Simulation summary

- BaCaCdGa₂GeO₈ [P3]: r2SCAN meta-GGA net magnetic moment μ 0.00 Bohr magnetons per atom
- NiSi(010) surface [Cmcm], sites: 2: RPA, on RPBE's structures CO adsorption energy E_ads calculated within the random-phase approximation (RPA) -0.43 eV
- YNi₂Zn₃ [P6/mmm]: r2SCAN meta-GGA heat of formation -0.40 eV per atom
- NiB4 [R-3m], (10-11) surface: r2SCAN meta-GGA (remark: on (10−11), next to B) r2SCAN activation energy for CH₄ dissociation from the gas phase 0.81 eV, EFS(CH₄ dissociation, adjacent fragments, r²SCAN) -1.33 eV, energy of the CH₄ dissociation transition state with the r2SCAN functional 0.81 eV